Computed values

Task: estimate the r²SCAN on r²SCAN+rVV10 geometries result for a surface Hf atom (bonded to 6 O, and to O of the adsorbate; 1.5 Å below the adsorbate-free surface's top heavy atom) beside the adsorbed product of the step O-HfBr3* + H2O → O-HfBr2(OH)* + HBr (earlier: HfBr4 binds at O-H and loses Br as HBr) on hydroxylated m-HfO2(-111) with terminal and bridging OH coverages of 2.3 and 2.3 nm⁻² (coverage = 0.76/nm2) (remark: the product may have lower forms).
Answer: ground-state Bader charge of Hf 2.66 e and Hf Bader charge (core-hole state, incl. hole charge) 2.79 e